Calculated properties

compound, symmetry, theory, formation energy [eV per atom], measured
cubic AlP, -, BEEF-vdW, -0.7, "formation enthalpy = -166.5 kJ/mol (single crystal, 298 K)"
CsOs2O6, Fd-3m, SCAN, -1.4, -